First-principles data

Cs₂Cd₂Te₃ in C2/c, No. 15 was studied in r2SCAN+rVV10, where its D_calc equals 5.10 g/cm3, its formation energy ΔEcp relative to the most competing phases equals 37 meV per atom and its crystal binding energy relative to isolated atoms equals 2.59 eV per atom. Within r2SCAN, aluminum nitride (AlN) in Fm3̄m, No. 225 (temperature: 300, grain: 2) is found to have a c-axis κ_lat at 300 K from first-principles Boltzmann transport (r²SCAN) of 75.31 W/(m·K). Experiment gives AlN (P63mc) a thermal conductivity of 180 W/(m K) (ceramic, sintered).